Simulation summary

## W₃B (010) surface in Cmcm, orthorhombic
DFT-r2SCAN results
E_surf: 3.0 J m⁻²

## BaTh3Ag2Ge4 in R-3m, (0001) surface, another cut
DFT-r2SCAN results
E_surf: 1.0 J m⁻²

## L12 CrCo₃ (111) surface in Pm-3m, cubic
DFT-PBE results
E_surf: 2.4 J m⁻²

## CaPb₃ (100) surface in Pm-3m, cubic
r2SCAN+rVV10 results
E_surf: 0.6 J m⁻²

## YRhZn (102) surface in Pnma, orthorhombic
r2SCAN+rVV10 results
E_surf: 1.6 J m⁻²

## SrPd2As2 in P4/mmm, (112) surface
DFT-r2SCAN results
E_surf: 0.7 J m⁻²

## Sc₃PbB (110) surface in Pm-3m, cubic
r2SCAN+rVV10 results
E_surf: 1.8 J m⁻²

## AcAuTl (111) surface in F-43m, cubic
DFT-r2SCAN results
E_surf: 0.8 J m⁻²

## LiCuTa₂S₄ (0001) surface in R-3m, rhombohedral
DFT-r2SCAN results
E_surf: 0.7 J m⁻²

## calcium diantimonide (CaSb₂) in P2₁/m, monoclinic, (001) face
DFT-PBE results
E_surf: 0.4 J m⁻²

## CaIn in Pm-3m, (221) surface
DFT-r2SCAN results
remark: perhaps lowered by a distortion
E_surf: 0.8 J m⁻²

## KZrTe₂ (10-11) surface in R-3m, rhombohedral
r2SCAN+rVV10 results
E_surf: 0.5 J m⁻²

## Sr2La7In3N3 in Cmmm, (010) surface, another cut
DFT-PBE results
E_surf: 0.8 J m⁻²

## Zr₂TlN MAX phase (10-11) surface
r2SCAN+rVV10 results
E_surf: 1.7 J m⁻²

## RbPtGe₂Sb (001) surface in I4mm, tetragonal, alt. termination
r2SCAN+rVV10 results
E_surf: 0.7 J m⁻²

## SrOsSi (001) surface in P4/nmm, tetragonal
DFT-PBE results
E_surf: 0.2 J m⁻²

## Hg₃Te₂ (11-21) surface in P-3m1, trigonal
DFT-r2SCAN results
remark: perhaps lowered by a distortion
E_surf: 0.1 J m⁻²